First-principles data

formula & space group & case & functional & remark & result \\
\hline
monoclinic HfO2(001) on amorphous SiO2 & - & O atom (bonded to 1 H at 0.96 Å and 2 Hf at 2.12 to 2.16 Å; bonded to the added H; 0.2 Å into the monoclinic HfO2 from the interface) at an O vacancy with added 2 H (charge +4; 0.1 Å into the amorphous SiO2 from the interface) in a stack & r2SCAN ΔSCF on HSE06 geometries & atoms' shifts narrowly missed their lab check; one small model of the interface; the passivant doesn't stay bonded at the defect & core-level O 1s binding-energy shift (relative to the same atom without the defect) 3.98 eV \\
amorphous GaZnO_x (Ga/Zn = 2/1) & - & O atom (neighbours Ga at 1.83 Å (which has 4 O), Ga at 1.85 Å (5 O), Ga at 1.98 Å (4 O); 2.53 Å from the defect) at interstitial H (charge -1; as H on metal; nearest metals Ga at 1.6 Å, Ga at 2.5 Å, Zn at 2.6 Å, Ga at 2.9 Å and Ga at 3.1 Å) & LAK ΔSCF on r2SCAN geometries & not checked against measurements; a learned potential made the glass; usually not the lowest form at this charge; without the cell's charged background, about 0.2 eV higher per unit of positive charge & core-level O 1s binding-energy shift (relative to its element's mean in the defect-free film) -0.15 eV \\
Si3N4 capped with SiO2 & - & added O atom (bonded to 2 Si at 1.60 to 1.62 Å with an angle of 125°; 0.7 Å into the amorphous SiO2 from the interface) at a Si dangling bond (backed by two N and one O) with added O (charge -1; 0.1 Å into the amorphous Si3N4 from the interface) in a stack & HSE06 ΔSCF & atoms' shifts narrowly missed their lab check; one small model of the interface; a lower structure may be missing & core-level O 1s binding-energy shift (relative to the mean line inside the amorphous SiO2 without the defect) -0.84 eV \\
amorphous indium gallium zinc oxide with an atomic ratio of In:Ga:Zn = 1:3:2 & - & O atom (neighbours Ga at 1.82 Å (which has 4 O), Zn at 1.87 Å (3 O), Zn at 1.90 Å (4 O); 2.38 Å from the defect) at an O vacancy holding two H (charge 0; as two H on metals; the missing O was bonded to 1 Ga and 3 Zn; nearest metals Zn at 1.7 Å, Zn at 2.0 Å, Ga at 2.3 Å, Zn at 2.9 Å and Ga at 3.2 Å) & LAK ΔSCF on r2SCAN geometries & not checked against measurements; a learned potential made the glass & core-level O 1s binding-energy shift (relative to its element's mean in the defect-free film) -1.16 eV \\
amorphous HfO2 film on amorphous InGaZnO4 & - & O atom (bonded to 3 Hf at 2.06 to 2.56 Å and 1 Zn at 2.13 Å; 2.2 Å from the defect's centre; 1.6 Å into the amorphous HfO2 from the interface) at an O vacancy (charge +2; 3.3 Å into the amorphous HfO2 from the interface) in a stack & PBEsol ΔSCF on HSE06 geometries & atoms' shifts narrowly missed their lab check; one small model of the interface & core-level O 1s binding-energy shift (relative to the same atom without the defect) 0.44 eV; initial-state part of the O 1s shift (relative to the same atom without the defect) 0.51 eV; final-state (screening) part of the O 1s shift (relative to the same atom without the defect) -0.07 eV \\
amorphous GaZnO_x (Ga/Zn = 1/2) & - & O atom (of a hydroxyl; neighbours Ga at 1.84 Å (which has 4 O), Ga at 1.88 Å (4 O); H at 0.996 Å; 1.0 Å from the defect) at interstitial H (charge -1; as a hydroxyl; nearest metals Ga at 2.4 Å, Ga at 2.5 Å, Zn at 2.8 Å, Ga at 2.8 Å and Zn at 3.3 Å) & r2SCAN ΔSCF & a learned potential made the glass; it may ionize in a larger cell; metals trap two of the electrons, and in HSE06 such forms are almost never as stable as charge +1; includes a lasting rearrangement of the glass; without the cell's charged background, about 0.2 eV higher per unit of positive charge & core-level O 1s binding-energy shift (relative to its element's mean in the defect-free film) 1.87 eV \\
bare zinc-blende ZnS(110) & - & O atom (bonded to S and Zn of the surface; O-surface S 1.51 Å, O-surface Zn 1.96 Å; one of 2 alike) of reacted O3 (split into 3 × O (on S and Zn)), at a coverage of 0.82/nm² & PBEsol ΔSCF on r2SCAN+rVV10 geometries & not checked against measurements; other products may be lower & core-level O 1s binding-energy shift (relative to O bonded to O in gaseous O3) -5.14 eV \\
hydroxylated monoclinic ZrO2 (-111) facet with 4.5 μ-OH groups per nm² & - & O atom (bonded to H and O, and to Zr of the surface; donating an H bond to O) of intact adsorbed H2O2, at a coverage of 0.75/nm² & r2SCAN ΔSCF on r2SCAN+rVV10 geometries & not checked against measurements; at best metastable, as a reacted form is lower; a bond of the surface opens; less sure, as electrons probably drifted into a level that the hole pulls down & core-level O 1s binding-energy shift (relative to O bonded to H and O in gaseous H2O2) -2.88 eV; final-state (screening) part of the O 1s shift (relative to O bonded to H and O in gaseous H2O2) -2.57 eV \\
amorphous indium gallium zinc oxide with an atomic ratio of In:Ga:Zn = 4:1:1 & - & O atom (of a hydroxyl; neighbours Zn at 2.06 Å (which has 4 O), Zn at 2.18 Å (4 O), In at 2.35 Å (6 O); H at 0.969 Å; 0.97 Å from the defect) at an O vacancy holding two H (charge +2; as one H on metal and a hydroxyl; the missing O was bonded to 3 In and 1 Zn; nearest metals In at 2.1 Å, In at 2.3 Å, Zn at 2.3 Å, In at 2.6 Å and Ga at 3.3 Å) & HSE06 ΔSCF on r2SCAN geometries & a learned potential made the glass; without the cell's charged background, about 0.2 eV higher per unit of positive charge & core-level O 1s binding-energy shift (relative to its element's mean in the defect-free film) 1.99 eV \\
clean β-Si3N4(0001) surface & - & O atom (in C3H7O; bonded to C, and to Si of the surface) of reacted iPrOH (split into C3H7O (on Si) and H (on N)), at a coverage of 0.67/nm² & HSE06 ΔSCF on r2SCAN+rVV10 geometries & not checked against measurements; the surface is metastable, as it has a lower form; other products may be lower & core-level O 1s binding-energy shift (relative to O bonded to H and C in gaseous iPrOH) -1.58 eV \\
(OH + H)/Si(100)-(2×1) (one pair per dimer, all OH on one side of the row) & - & O atom (in C4H12O4Ti; bonded to C and Ti; accepting an H bond from O) of reacted Ti(OMe)4 (turned into C4H13O5Ti (with OH from the slab, on Si)), at a coverage of 0.85/nm² & HSE06 ΔSCF on r2SCAN+rVV10 geometries & not checked against measurements; the surface is metastable, as it has a lower form; other products may be lower & core-level O 1s binding-energy shift (relative to O bonded to C and Ti in gaseous Ti(OMe)4) -1.26 eV \\
amorphous GaZnO_x (Ga/Zn = 1/1) & - & O atom (of a hydroxyl; neighbours Ga at 1.88 Å (which has 4 O), Zn at 1.99 Å (4 O); H at 0.985 Å; 0.99 Å from the defect) at interstitial H (charge -1; as a hydroxyl; nearest metals Zn at 2.4 Å, Ga at 2.5 Å, Ga at 2.6 Å, Zn at 2.6 Å and Ga at 2.9 Å) & LAK ΔSCF on r2SCAN geometries & a learned potential made the glass; metals trap two of the electrons; without the cell's charged background, about 0.2 eV higher per unit of positive charge & core-level O 1s binding-energy shift (relative to its element's mean in the defect-free film) 1.12 eV \\
hexagonal La2O3 & P-3m1, trigonal & F_O–Zr_La pair, charge +2, on the O site with 6 La at 2.73 Å, atom: O with 1 Zr at 2.17 Å, 4 La at 2.70 to 2.88 Å and 2 O at 2.76 to 2.80 Å, 2.2 Å from the defect & r2SCAN ΔSCF & such values missed their lab check & core-level O 1s binding-energy shift (relative to the same site in the perfect crystal) 0.52 eV; core-level O 1s binding-energy shift (relative to the mean over O's sites in the perfect crystal) 0.26 eV; initial-state part of the O 1s shift (relative to the same site in the perfect crystal) 0.45 eV; final-state (screening) part of the O 1s shift (relative to the same site in the perfect crystal) 0.07 eV \\
m-HfO2 & - & In_Hf–S_O pair, charge +1, on the O site with 3 Hf at 2.04 to 2.14 Å, atom: O with 1 S at 1.71 Å, 2 Hf at 2.13 to 2.19 Å and 1 In at 2.47 Å, 1.7 Å from the defect & r2SCAN ΔSCF & such values missed their lab check & core-level O 1s binding-energy shift (relative to the same site in the perfect crystal) 2.05 eV; core-level O 1s binding-energy shift (relative to the mean over O's sites in the perfect crystal) 1.81 eV; initial-state part of the O 1s shift (relative to the same site in the perfect crystal) 2.19 eV; final-state (screening) part of the O 1s shift (relative to the same site in the perfect crystal) -0.14 eV \\
amorphous ZrO2 film on amorphous Al2O3 & - & O atom (bonded to 3 Al at 1.73 to 1.83 Å; 4.3 Å from the defect's centre; 3.1 Å into the amorphous Al2O3 from the interface) at an O vacancy (charge 0; 0.5 Å into the amorphous Al2O3 from the interface) in a stack & HSE06 ΔSCF & atoms' shifts narrowly missed their lab check; one small model of the interface; includes this model's interface dipole & core-level O 1s binding-energy shift (relative to the mean line inside the amorphous ZrO2 without the defect) 0.58 eV \\
tetragonal SrTiO3 & I4/mcm & Cr on Ti's site, charge +2, atom: O with 1 Cr at 1.71 Å, 1 Ti at 2.21 Å and 4 Sr at 2.78 to 2.84 Å, 1.7 Å from the defect & r2SCAN ΔSCF & such values missed their lab check; metastable, as the same atoms form a lower defect; less sure, as charge may have moved towards the hole & core-level O 1s binding-energy shift (relative to the same site in the perfect crystal) 0.95 eV; core-level O 1s binding-energy shift (relative to the mean over O's sites in the perfect crystal) 0.96 eV; final-state (screening) part of the O 1s shift (relative to the same site in the perfect crystal) -0.71 eV \\
amorphous indium gallium zinc oxide with an atomic ratio of In:Ga:Zn = 1:2:1 & - & O atom (of a hydroxyl; neighbours Ga at 1.99 Å (which has 5 O), Zn at 2.25 Å (4 O), In at 2.28 Å (6 O); H at 1.003 Å; 1.0 Å from the defect) at interstitial H (charge +1; as a hydroxyl; nearest metals Zn at 2.3 Å, In at 2.4 Å, Ga at 2.6 Å, In at 2.6 Å and Ga at 2.8 Å) & LAK ΔSCF on r2SCAN geometries & a learned potential made the glass; without the cell's charged background, about 0.2 eV higher per unit of positive charge & core-level O 1s binding-energy shift (relative to its element's mean in the defect-free film) 1.09 eV \\
amorphous indium gallium zinc oxide with an atomic ratio of In:Ga:Zn = 2:1:3 & - & O atom (neighbours Ga at 1.86 Å (which has 4 O), Zn at 1.96 Å (4 O), Zn at 2.05 Å (4 O), In at 2.26 Å (6 O)), pristine structure from quench run 3 & LAK ΔSCF on r2SCAN geometries & not checked against measurements; a learned potential made the glass & core-level O 1s binding-energy shift (relative to its element's mean in the defect-free film) 0.60 eV \\
HfZrO4 & Pc, monoclinic & Mg_Hf–Y_Hf pair, polar orthorhombic phase, Hf and Zr in alternate (001) planes, charge -1, atom: O with 1 O at 1.51 Å, 1 Mg at 1.99 Å, 1 Zr at 2.22 Å and 1 Y at 3.05 Å, 2.0 Å from the defect & PBEsol ΔSCF on r2SCAN geometries & such values missed their lab check; less sure, as charge may have moved towards the hole & core-level O 1s binding-energy shift (relative to the same site in the perfect crystal) 1.98 eV; core-level O 1s binding-energy shift (relative to the mean over O's sites in the perfect crystal) 1.75 eV \\
bixbyite In2O3 & Ia-3 & Mo on In's site next to interstitial O, charge +1, on the In site with 6 O at 2.13 to 2.23 Å, atom: O with 1 Mo at 1.80 Å, 2 In at 2.22 to 2.35 Å and 1 O at 2.32 Å, part of the defect & PBEsol ΔSCF on r2SCAN geometries & such values missed their lab check & core-level O 1s binding-energy shift (relative to the perfect crystal) 0.46 eV \\
amorphous GaZnO_x (Ga/Zn = 1/5) & - & O atom (of a hydroxyl; neighbours Zn at 2.01 Å (which has 4 O), Zn at 2.04 Å (4 O), Zn at 2.24 Å (5 O); H at 0.987 Å; 0.99 Å from the defect) at interstitial H (charge -1; as a hydroxyl; nearest metals Zn at 2.3 Å, Zn at 2.3 Å, Ga at 2.4 Å, Zn at 2.4 Å and Zn at 2.6 Å) & r2SCAN ΔSCF & a learned potential made the glass; it may ionize in a larger cell; metals trap two of the electrons, and in HSE06 such forms are almost never as stable as charge +1; without the cell's charged background, about 0.2 eV higher per unit of positive charge & core-level O 1s binding-energy shift (relative to its element's mean in the defect-free film) 0.95 eV \\